DFT results

Ni2Ga2Pb (P-3m1) | SCAN+rVV10 | mean atomic volume 15.7 Å^3/atom
BeGaAlSe4 (I-4, no. 82), +0.8% isotropic strain within the (001) plane | GGA-PBEsol | energy relative to the unstrained structure 0.646 meV atom⁻¹ | mean in-plane stress σ_∥ (positive = tensile) 0.582 GPa
W5Ag (Cmmm) | HISS | wavenumber of the lowest-lying optical phonon at the Brillouin zone centre (negative if imaginary) 84.86 cm-1
SrCuBi (P-6m2, no. 187) | HSE | E_form -0.64 eV/atom